Relaxed structures from a DFT study of N on Si's site at the perfect screw dislocation in Si (Fd-3m)

They can include metastable forms and reference structures, such as a clean host or a free molecule. Learned potentials proposed many of the starting structures, and made any amorphous part.

The defect in the dipole's cell (NSi575, net moment 1 μB), relaxed in r2SCAN:
576
Lattice="20.3435 -18.8596 1.9249 19.8426 18.8596 -1.9245 0 0 15.3992" pbc="T T T"
Si 28.882 9.822 -0.92
Si 26.647 6.721 -0.676
Si 13.279 8.976 -0.704
Si 26.651 9.071 -0.694
Si 13.278 6.618 -0.63
Si 15.497 9.789 -0.57
Si 15.493 12.152 -0.562
Si 24.413 13.01 -0.564
Si 17.761 5.877 -0.455
Si 24.431 5.921 -0.489
Si 19.972 9.037 -0.489
Si 22.194 9.843 -0.518
Si 22.19 12.201 -0.484
Si 17.72 12.933 -0.465
Si 24.439 3.565 -0.363
Si 19.98 6.681 -0.434
Si 17.701 15.286 -0.356
Si 22.229 2.759 -0.279
Si 17.792 3.522 -0.31
Si 19.914 16.102 -0.319
Si 19.861 18.455 -0.087
Si 26.684 -0.373 0.049
Si 15.737 0.362 -0.023
Si 39.072 0.38 -0.037
Si 13.573 -0.456 0.052
Si 5.601 0.444 0.07
Si 34.634 3.468 0.198
Si 30.854 3.721 0.178
Si 5.489 2.788 0.342
Si 24.642 -3.511 0.401
Si 13.505 -2.816 0.363
Si 28.803 0.533 0.35
Si 26.863 -2.701 0.544
Si 11.32 -3.705 0.65
Si 7.72 3.512 0.599
Si 11.304 -6.025 0.731
Si 7.71 5.887 0.695
Si 29.139 -6.662 0.829
Si 9.925 6.657 1.044
Si 29.929 6.856 1.038
Si 9.923 9.022 0.962
Si 29.971 9.166 1.019
Si 9.049 -6.681 1.057
Si 31.352 -5.878 1.155
Si 31.338 -3.497 1.23
Si 12.157 9.773 1.175
Si 14.409 5.849 1.344
Si 27.711 6.039 1.276
Si 25.541 9.854 1.275
Si 25.543 12.218 1.316
Si 33.569 -2.763 1.448
Si 6.768 -2.663 1.379
Si 12.209 2.679 1.35
Si 27.547 3.717 1.418
Si 16.631 6.651 1.441
Si 23.317 6.707 1.444
Si 16.622 9.011 1.376
Si 23.315 9.064 1.395
Si 18.847 9.804 1.433
Si 14.372 12.931 1.35
Si 4.549 -3.486 1.494
Si 14.43 3.489 1.497
Si 21.099 5.901 1.503
Si 18.84 12.158 1.457
Si 21.059 12.964 1.46
Si 10.292 -0.551 1.603
Si 25.429 2.791 1.628
Si 21.124 3.544 1.64
Si 21.034 15.319 1.579
Si 33.469 -0.406 1.684
Si 18.915 2.733 1.65
Si 35.706 0.356 1.834
Si 23.328 -0.393 1.939
Si 2.205 0.415 1.881
Si 12.41 0.354 1.885
Si 18.99 0.381 1.915
Si 25.49 0.428 1.875
Si 16.784 -0.435 1.96
Si 6.684 -0.337 2.016
Si 19.122 -16.129 2.095
Si 21.344 -15.313 2.156
Si 21.273 -3.549 2.214
Si 16.834 -2.789 2.189
Si 35.639 2.696 2.156
Si 21.337 -12.959 2.311
Si 19.083 -6.711 2.338
Si 21.3 -5.903 2.348
Si 14.622 -3.593 2.293
Si 23.482 -2.734 2.263
Si 4.354 3.574 2.261
Si 16.876 -12.236 2.361
Si 23.558 -12.153 2.393
Si 16.869 -9.877 2.421
Si 23.558 -9.795 2.432
Si 19.09 -9.068 2.375
Si 14.632 -5.948 2.423
Si 14.654 -13.044 2.459
Si 25.785 -6.63 2.511
Si 10.158 -2.774 2.517
Si 12.398 -9.085 2.644
Si 25.779 -8.985 2.571
Si 12.417 -6.738 2.644
Si 28.032 -3.491 2.582
Si 8.819 2.87 2.646
Si 30.853 3.771 2.607
Si 28.021 -5.86 2.696
Si 8.717 0.564 2.924
Si 28.783 0.608 2.867
Si 31.071 6.062 2.886
Si 11.059 5.854 3.039
Si 28.857 9.902 2.999
Si 32.501 -6.733 3.078
Si 7.933 -5.863 3.057
Si 7.948 -3.495 3.158
Si 30.24 -2.752 3.188
Si 28.749 2.922 3.23
Si 11.066 3.486 3.181
Si 13.283 6.641 3.226
Si 26.621 6.753 3.245
Si 13.275 9.005 3.152
Si 26.638 9.106 3.203
Si 15.501 9.789 3.282
Si 22.193 9.835 3.334
Si 15.494 12.148 3.291
Si 24.411 12.997 3.28
Si 34.704 -3.568 3.369
Si 17.758 5.869 3.392
Si 24.41 5.942 3.386
Si 19.978 6.674 3.419
Si 19.971 9.03 3.361
Si 22.189 12.192 3.364
Si 17.719 12.937 3.383
Si 36.925 -2.785 3.501
Si 3.401 -2.72 3.472
Si 15.572 2.699 3.482
Si 17.789 3.513 3.542
Si 17.702 15.292 3.49
Si 19.914 16.103 3.533
Si 22.198 2.765 3.615
Si 24.382 3.589 3.55
Si 36.884 -0.432 3.712
Si 32.468 0.404 3.721
Si 3.252 -0.379 3.796
Si 26.758 -0.33 3.751
Si 15.611 0.355 3.836
Si 39.091 0.381 3.784
Si 19.847 18.454 3.78
Si 13.386 -0.46 3.935
Si 20.099 -0.408 3.873
Si 5.416 0.435 3.886
Si 22.286 0.412 3.854
Si 22.483 -16.094 4.059
Si 18.018 -15.352 4.07
Si 17.95 -3.574 4.131
Si 20.161 -2.76 4.111
Si 30.379 -0.534 4.119
Si 34.485 3.497 4.131
Si 24.634 -3.488 4.248
Si 13.494 -2.805 4.213
Si 32.237 2.738 4.192
Si 5.473 2.795 4.188
Si 18.005 -12.998 4.258
Si 24.684 -12.932 4.321
Si 20.224 -12.187 4.25
Si 20.216 -9.829 4.301
Si 22.439 -9.022 4.344
Si 15.754 -6.73 4.336
Si 22.434 -6.662 4.298
Si 17.971 -5.929 4.258
Si 13.512 -12.236 4.448
Si 15.752 -9.087 4.363
Si 24.657 -5.851 4.393
Si 26.853 -2.662 4.367
Si 26.907 -12.149 4.497
Si 13.531 -9.884 4.513
Si 26.907 -9.794 4.511
Si 11.262 -3.523 4.467
Si 7.658 3.687 4.482
Si 11.264 -5.896 4.574
Si 7.668 6.006 4.56
Si 29.143 -6.68 4.682
Si 29.136 -9.039 4.756
Si 9.927 9.031 4.813
Si 9.92 6.672 4.889
Si 29.97 6.763 4.862
Si 29.995 9.099 4.864
Si 9.034 -6.614 4.955
Si 31.396 -6.01 4.991
Si 31.408 -3.688 5.048
Si 27.771 5.924 5.12
Si 12.156 9.785 5.053
Si 25.52 9.886 5.147
Si 6.78 -2.701 5.205
Si 12.221 2.649 5.228
Si 14.409 5.835 5.192
Si 16.627 8.999 5.223
Si 25.525 12.237 5.185
Si 14.38 12.928 5.208
Si 4.556 -3.505 5.332
Si 33.592 -2.786 5.293
Si 27.73 3.551 5.262
Si 16.633 6.641 5.292
Si 23.307 6.714 5.317
Si 23.306 9.071 5.261
Si 18.85 9.802 5.282
Si 18.846 12.159 5.302
Si 21.067 12.967 5.308
Si 8.7 0.531 5.445
Si 14.439 3.471 5.352
Si 21.092 5.906 5.365
Si 21.049 15.323 5.424
Si 33.662 -0.419 5.55
Si 18.904 2.737 5.516
Si 25.528 2.795 5.465
Si 21.112 3.552 5.524
Si 6.581 -0.374 5.722
Si 18.971 0.383 5.747
Si 25.677 0.449 5.696
Si 35.837 0.361 5.684
Si 16.782 -0.436 5.768
Si 23.457 -0.375 5.784
Si 2.209 0.412 5.776
Si 12.307 0.322 5.882
Si 19.163 -16.129 5.958
Si 21.375 -15.317 6.009
Si 16.827 -2.787 6.033
Si 35.66 2.701 5.984
Si 14.617 -3.596 6.141
Si 21.289 -3.533 6.07
Si 23.505 -2.718 6.123
Si 4.362 3.573 6.119
Si 21.353 -12.962 6.162
Si 16.879 -12.216 6.207
Si 23.571 -12.157 6.245
Si 19.096 -9.055 6.228
Si 19.091 -6.699 6.192
Si 21.311 -5.89 6.202
Si 14.656 -13.014 6.313
Si 16.874 -9.859 6.271
Si 23.563 -9.8 6.282
Si 14.633 -5.95 6.267
Si 8.826 2.756 6.349
Si 25.79 -9.015 6.415
Si 12.409 -6.727 6.449
Si 25.785 -6.652 6.354
Si 28.01 -3.497 6.402
Si 31.113 3.485 6.359
Si 12.402 -9.082 6.47
Si 28.009 -5.864 6.537
Si 10.166 -2.883 6.516
Si 30.373 -0.57 6.634
Si 31.137 5.843 6.633
Si 10.271 -0.577 6.785
Si 30.262 -2.877 6.897
Si 11.041 5.849 6.88
Si 28.89 9.821 6.856
Si 32.502 -6.718 6.977
Si 7.912 -5.847 6.951
Si 11.032 3.48 7.001
Si 13.281 8.971 6.996
Si 26.652 9.083 7.029
Si 7.916 -3.485 7.058
Si 28.933 2.777 7.132
Si 13.277 6.615 7.07
Si 26.653 6.735 7.053
Si 15.503 9.771 7.127
Si 15.506 12.127 7.133
Si 34.713 -3.573 7.221
Si 24.441 5.928 7.233
Si 19.97 9.039 7.218
Si 22.191 9.846 7.196
Si 22.187 12.204 7.223
Si 17.725 12.929 7.23
Si 24.409 13.013 7.15
Si 3.423 -2.724 7.315
Si 15.581 2.706 7.346
Si 17.761 5.878 7.251
Si 19.98 6.683 7.279
Si 17.713 15.283 7.335
Si 36.931 -2.792 7.353
Si 32.437 0.317 7.449
Si 17.79 3.523 7.406
Si 24.477 3.575 7.407
Si 19.924 16.098 7.375
Si 22.258 2.768 7.465
Si 36.898 -0.446 7.591
Si 19.872 18.45 7.6
Si 3.385 -0.379 7.653
Si 20.085 -0.404 7.703
Si 26.675 -0.363 7.728
Si 15.738 0.362 7.681
Si 22.293 0.413 7.665
Si 39.081 0.381 7.65
Si 13.574 -0.456 7.756
Si 5.609 0.438 7.768
Si 22.494 -16.094 7.923
Si 18.032 -15.341 7.908
Si 17.944 -3.569 7.979
Si 20.156 -2.756 7.958
Si 28.8 0.541 7.99
Si 5.496 2.784 8.036
Si 34.547 3.453 7.984
Si 18.012 -12.99 8.101
Si 20.23 -12.183 8.095
Si 20.221 -9.827 8.149
Si 22.439 -6.663 8.148
Si 17.965 -5.926 8.108
Si 24.651 -3.501 8.101
Si 13.506 -2.817 8.068
Si 32.334 2.623 8.109
Si 24.687 -12.931 8.183
Si 15.75 -9.09 8.216
Si 22.442 -9.02 8.192
Si 15.746 -6.732 8.188
Si 24.662 -5.859 8.24
Si 26.874 -2.686 8.239
Si 13.523 -12.239 8.293
Si 7.724 3.51 8.295
Si 26.902 -12.127 8.397
Si 13.523 -9.875 8.363
Si 26.906 -9.776 8.39
Si 11.306 -6.024 8.441
Si 11.32 -3.704 8.356
Si 7.71 5.885 8.394
Si 29.144 -6.663 8.528
Si 29.141 -9.029 8.61
Si 30.067 6.565 8.693
Si 9.924 6.656 8.743
Si 9.923 9.02 8.661
Si 30.049 8.958 8.706
Si 9.055 -6.679 8.805
Si 31.361 -5.896 8.858
Si 31.367 -3.52 8.934
Si 12.157 9.766 8.878
Si 14.405 5.848 9.045
Si 27.79 5.989 8.953
Si 25.546 9.85 8.994
Si 25.544 12.215 9.029
Si 14.387 12.893 9.043
Si 6.766 -2.664 9.095
Si 12.202 2.678 9.05
Si 27.892 3.678 9.085
Si 16.627 6.651 9.144
Si 16.619 9.008 9.08
Si 23.318 9.063 9.107
Si 18.841 9.807 9.135
Si 4.546 -3.484 9.202
Si 33.6 -2.8 9.152
Si 14.42 3.488 9.198
Si 21.108 5.901 9.214
Si 23.329 6.705 9.161
Si 18.835 12.162 9.16
Si 21.053 12.968 9.164
Si 10.289 -0.551 9.308
Si 25.662 2.792 9.322
Si 21.031 15.322 9.284
Si 33.511 -0.455 9.396
Si 18.924 2.734 9.365
Si 21.14 3.544 9.366
Si 35.742 0.335 9.508
Si 23.352 -0.379 9.642
Si 2.214 0.414 9.574
Si 12.407 0.353 9.587
Si 18.991 0.382 9.622
Si 25.525 0.432 9.58
Si 16.784 -0.437 9.665
Si 6.682 -0.337 9.724
Si 19.162 -16.127 9.803
Si 35.697 2.672 9.839
Si 21.372 -15.307 9.857
Si 21.282 -3.542 9.914
Si 16.832 -2.792 9.893
Si 21.342 -12.953 10.016
Si 19.087 -6.707 10.039
Si 21.306 -5.897 10.049
Si 14.621 -3.601 9.998
Si 23.495 -2.724 9.962
Si 4.372 3.577 9.957
Si 16.88 -12.232 10.057
Si 23.562 -12.145 10.096
Si 16.873 -9.874 10.121
Si 23.566 -9.785 10.134
Si 19.093 -9.065 10.076
Si 14.631 -5.959 10.129
Si 14.663 -13.047 10.153
Si 25.802 -6.611 10.21
Si 10.155 -2.775 10.223
Si 12.416 -9.11 10.346
Si 25.789 -8.972 10.271
Si 12.416 -6.758 10.347
Si 28.077 -3.448 10.277
Si 8.815 2.87 10.347
Si 28.044 -5.831 10.392
Si 31.485 3.238 10.382
Si 28.807 0.557 10.517
Si 31.245 5.672 10.545
Si 8.715 0.565 10.629
Si 11.057 5.853 10.739
Si 28.917 9.77 10.679
Si 32.506 -6.743 10.783
Si 7.938 -5.871 10.786
Si 7.949 -3.498 10.876
Si 30.311 -2.692 10.877
Si 29.113 2.824 10.923
Si 11.061 3.486 10.882
Si 13.28 6.64 10.928
Si 26.685 6.698 10.932
Si 13.272 9.004 10.855
Si 26.671 9.057 10.894
Si 34.738 -3.621 11.047
Si 15.499 9.787 10.989
Si 22.187 9.839 11.035
Si 15.493 12.145 11
Si 24.406 13.001 10.982
Si 17.753 5.87 11.094
Si 24.458 5.92 11.081
Si 19.973 6.677 11.117
Si 19.966 9.033 11.061
Si 22.184 12.196 11.066
Si 17.715 12.939 11.088
Si 36.943 -2.797 11.196
Si 3.397 -2.717 11.177
Si 15.561 2.696 11.18
Si 17.775 3.512 11.239
Si 24.514 3.565 11.231
Si 17.698 15.294 11.199
Si 19.909 16.104 11.238
Si 22.284 2.763 11.306
Si 36.912 -0.445 11.397
Si 26.786 -0.347 11.449
Si 32.633 0.6 11.373
N 32.744 2.415 11.377
Si 3.247 -0.376 11.499
Si 15.605 0.352 11.537
Si 39.113 0.372 11.475
Si 19.842 18.454 11.487
Si 13.381 -0.466 11.635
Si 20.11 -0.406 11.574
Si 5.411 0.441 11.588
Si 22.304 0.411 11.557
Si 34.326 3.255 11.717
Si 22.51 -16.095 11.754
Si 18.056 -15.357 11.766
Si 17.953 -3.579 11.832
Si 20.164 -2.76 11.811
Si 30.508 -0.418 11.766
Si 24.643 -3.491 11.944
Si 13.49 -2.813 11.915
Si 5.473 2.799 11.892
Si 17.991 -13.01 11.963
Si 24.688 -12.93 12.021
Si 20.214 -12.19 11.955
Si 20.212 -9.834 12.004
Si 22.436 -9.023 12.045
Si 15.754 -6.745 12.04
Si 22.436 -6.664 11.997
Si 17.97 -5.936 11.96
Si 13.548 -12.263 12.141
Si 15.754 -9.105 12.068
Si 24.659 -5.852 12.092
Si 26.866 -2.671 12.063
Si 26.91 -12.146 12.196
Si 13.54 -9.91 12.22
Si 26.91 -9.79 12.211
Si 11.259 -3.539 12.167
Si 7.658 3.689 12.184
Si 11.266 -5.916 12.272
Si 7.669 6.008 12.26
Si 29.146 -6.673 12.38
Si 29.138 -9.034 12.455
Si 30.047 8.922 12.546
Si 9.926 9.035 12.513
Si 9.062 -6.706 12.642
Si 30.074 6.513 12.563
Si 9.921 6.675 12.589
Si 31.394 -5.998 12.687
Si 31.409 -3.674 12.74
Si 27.821 5.856 12.818
Si 12.154 9.793 12.753
Si 25.53 9.869 12.823
Si 33.607 -2.814 12.927
Si 6.772 -2.689 12.905
Si 12.214 2.648 12.927
Si 14.406 5.835 12.892
Si 16.622 9.004 12.929
Si 23.311 9.063 12.945
Si 25.531 12.224 12.87
Si 14.368 12.949 12.905
Si 4.552 -3.501 13.036
Si 14.432 3.471 13.05
Si 27.929 3.49 12.951
Si 16.628 6.644 12.993
Si 23.316 6.705 12.993
Si 18.846 9.805 12.982
Si 18.841 12.162 13.006
Si 21.062 12.971 13.01
Si 8.696 0.534 13.148
Si 21.096 5.903 13.051
Si 21.043 15.327 13.129
Si 33.732 -0.464 13.155
Si 18.905 2.733 13.194
Si 25.659 2.774 13.16
Si 21.117 3.547 13.182
Si 6.575 -0.365 13.425
Si 35.886 0.333 13.385
Si 18.969 0.38 13.441
Si 25.708 0.429 13.402
Si 16.779 -0.442 13.464
Si 23.474 -0.38 13.485
Si 2.203 0.413 13.481
Si 19.209 -16.136 13.638
Si 12.303 0.322 13.579
Si 35.669 2.675 13.594
Si 21.405 -15.317 13.701
Si 16.823 -2.794 13.731
Si 14.613 -3.608 13.84
Si 21.287 -3.545 13.767
Si 23.507 -2.726 13.819
Si 4.359 3.574 13.823
Si 21.353 -12.963 13.861
Si 16.801 -12.317 13.918
Si 23.571 -12.155 13.944
Si 19.065 -9.095 13.929
Si 19.076 -6.727 13.892
Si 21.3 -5.906 13.9
Si 14.547 -13.188 14.016
Si 16.834 -9.931 13.976
Si 23.564 -9.8 13.981
Si 14.627 -5.966 13.967
Si 25.791 -9.014 14.114
Si 12.404 -6.753 14.149
Si 25.786 -6.651 14.054
Si 28.01 -3.493 14.102
Si 8.824 2.758 14.053
Si 12.404 -9.115 14.167
Si 28.01 -5.861 14.236
Si 10.166 -2.886 14.209
Si 30.363 -0.526 14.288
Si 10.269 -0.579 14.481
Si 7.916 -5.861 14.609
Si 30.255 -2.84 14.579
Si 11.042 5.851 14.58
Si 31.088 5.889 14.6
Si 32.494 -6.707 14.676
Si 7.917 -3.495 14.735
Si 11.032 3.482 14.702
Si 34.691 -3.544 14.914
Si 32.652 2.51 14.925
Si 3.417 -2.72 15.017
Si 32.492 0.216 15.007
Si 15.582 2.705 15.037
Si 36.919 -2.789 15.064
Si 28.776 2.797 15.064
Si 36.89 -0.445 15.322
Si 3.378 -0.375 15.358
Si 20.08 -0.411 15.395
Si 22.287 0.406 15.353
Si 18.043 -15.357 15.548
Si 22.492 -16.093 15.63
Si 17.94 -3.578 15.675
Si 20.152 -2.764 15.653
Si 17.999 -13.013 15.796
Si 20.217 -12.193 15.791
Si 20.213 -9.838 15.847
Si 22.431 -6.672 15.846
Si 17.957 -5.938 15.806
Si 24.688 -12.93 15.882
Si 15.733 -9.113 15.918
Si 22.434 -9.028 15.889
Si 15.739 -6.749 15.887
Si 24.654 -5.869 15.939
Si 13.475 -12.282 16.02
Si 26.903 -12.127 16.096
Si 13.506 -9.904 16.067
Si 26.906 -9.776 16.089
Si 29.141 -9.027 16.309
